1. Nb3SeI3Br4 (space group P3m1, trigonal): r²SCAN+rVV10 average on-site force constant of Nb 244 N/m, average on-site force constant of Se 197 N/m, average on-site force constant of I 90 N/m, average on-site force constant of Br 97 N/m
2. Li2BaCd2Ge2 (space group R-3m, rhombohedral): HSE06 with spin–orbit coupling thermoelectric power of the undoped crystal at 300 K -13 μV/K, thermoelectric power of the undoped crystal at 600 K -19 μV/K, thermoelectric power of the undoped crystal at 900 K -18 μV/K
3. GaNbO4 (space group Pnc2, orthorhombic), negative charge carriers (e⁻): HSE06 with spin–orbit coupling Seebeck coefficient α for a doping density of 1e+18/cm³ at 300 K -760 μV/K, Seebeck coefficient α for a doping density of 1e+19/cm³ at 300 K -562 μV/K, Seebeck coefficient α for a doping density of 1e+20/cm³ at 300 K -367 μV/K, Seebeck coefficient α for a doping density of 1e+21/cm³ at 300 K -187 μV/K
4. LaY3Sc4O12 (space group Pm), holes: HSE06 with spin–orbit coupling Seebeck coefficient α for a doping density of 1e+18/cm³ at 300 K 582 μV/K, Seebeck coefficient α for a doping density of 1e+19/cm³ at 300 K 386 μV/K, Seebeck coefficient α for a doping density of 1e+20/cm³ at 300 K 207 μV/K, Seebeck coefficient α for a doping density of 1e+21/cm³ at 300 K 98 μV/K
5. Cu2ZnSnSe2S2 (space group Fmm2, orthorhombic), negative charge carriers (e⁻): HSE06 with spin–orbit coupling Seebeck coefficient α for a doping density of 1e+18/cm³ at 300 K -240 μV/K, Seebeck coefficient α for a doping density of 1e+19/cm³ at 300 K -88 μV/K, Seebeck coefficient α for a doping density of 1e+20/cm³ at 300 K -44 μV/K
6. BaCaZnP2 (space group Cmc21, orthorhombic), negative charge carriers (e⁻): r²SCAN with spin–orbit coupling (remark: The undoped crystal's own electrons and holes change the coefficient by 10 μV/K or more up to 10¹⁸ per cm³ at 900 K, and the second set's often at heavier doping and lower temperature too. Those values hang on the gap, and on giving electrons and holes the same relaxation time. r2SCAN usually makes a gap too narrow. HSE06 gives these bands a gap of 1.18 eV) Seebeck coefficient α for a doping density of 1e+18/cm³ at 600 K -491 μV/K, Seebeck coefficient α for a doping density of 1e+19/cm³ at 600 K -296 μV/K, Seebeck coefficient α for a doping density of 1e+20/cm³ at 600 K -126 μV/K, Seebeck coefficient α for a doping density of 1e+21/cm³ at 600 K -54 μV/K
7. Mn3Pd5 (space group Cmmm, orthorhombic), at 600 K: r2SCAN meta-GGA (remark: metallic, and in good metals electrons carry most of the heat; by PBEsol, their part is 81 W/(m K) at 300 K; the lattice part leaves out scattering by electrons, so may be too high) lattice heat conductivity 2.6 W m⁻¹ K⁻¹, κ_lat without phonon-isotope scattering 2.7 W m⁻¹ K⁻¹, κ_lat (grain size 100 nm) 2.3 W m⁻¹ K⁻¹, phonon thermal diffusivity 0.96 mm²/s, C_V per unit volume 2.76 MJ/(m³ K), heat-capacity-weighted anharmonic linewidth-to-frequency ratio in percent 3.4
8. HgAsP (space group R3m, rhombohedral), negative charge carriers (e⁻): HSE06 with spin–orbit coupling Seebeck coefficient α for a doping density of 1e+18/cm³ at 300 K -382 μV/K, Seebeck coefficient α for a doping density of 1e+19/cm³ at 300 K -200 μV/K, Seebeck coefficient α for a doping density of 1e+20/cm³ at 300 K -100 μV/K, Seebeck coefficient α for a doping density of 1e+21/cm³ at 300 K -34 μV/K